Calculated properties

With HSE06, we obtain for cubic O1 Se3 Zn4 (P-43m) a calculated direct gap E$_g$^dir of 1.38 eV.
Calculations on orthorhombic CFC-12 (Fdd2) with HSE06+D3 yield a calculated direct gap E$_g$^dir of 7.44 eV, a mass density of 1.95 g/cc and a signed distance to the hull of all other phases (positive above) of 36 meV/atom.
With HSE06, we obtain for Ca2SiO4 (P-3m1) a calculated direct gap E$_g$^dir of 5.59 eV.
Calculations on monoclinic As2 O9 Sr2 Ti1 (P2$_1$/c) with HSE06 yield a calculated direct gap E$_g$^dir of 5.01 eV, a mass density of 4.64 g/cc and a signed distance to the hull of all other phases (positive above) of -10 meV/atom.
Calculations on tetragonal Ca1 Hg1 S4 Zn2 (I-42m) with r²SCAN yield a calculated direct gap E$_g$^dir of 2.01 eV.
With HSE06, we obtain for pyrite-type MgTe2 (Pa-3) a calculated direct gap E$_g$^dir of 1.91 eV, a mass density of 5.28 g/cc and a signed distance to the hull of all other phases (positive above) of -21 meV/atom.
Calculations on tetragonal Ba6 Ga2 O10 (I4/m) with HSE06 yield a calculated direct gap E$_g$^dir of 4.30 eV.
Calculations on rhombohedral Cu1 P1 S1 Si1 (R3m) with HSE06+D3 yield a calculated direct gap E$_g$^dir of 2.00 eV, a mass density of 3.73 g/cc and a signed distance to the hull of all other phases (positive above) of 0 meV/atom.